crystal & space group & theory & remark & result \\
\hline
Cu2GeTe3 & Imm2 & r²SCAN+rVV10 & - & bulk modulus K 59 GPa \\
film of MoC(10$\bar{1}$0) (P$\bar{6}$m2) on SnF$_3$(100) (Fm$\bar{3}$m) & - & r²SCAN+rVV10 with HSE06 band edges & this method failed a lab check: a barrier's change between two metals on one substrate & barrier height Φ$_{Bn}$ 1.73 eV; barrier height Φ$_{Bp}$ 2.25 eV \\